formula	system	functional	remark	result
alpha-quartz SiO₂	Nb_Si, Q = -1, S = 1, ~C2	r2SCAN on HSE06 geometries	-	spin population summed over all Nb atoms 1.52 electrons; spin population summed over all O atoms 0.45 electrons; spin population summed over all Si atoms 0.03 electrons
Si-I	Nbᵢ, defect charge +1, total spin 1, approximate point group C3v	HSE06	sensitive to the k-mesh	spin population summed over all Nb atoms 0.86 electrons; spin population summed over all Si atoms 1.14 electrons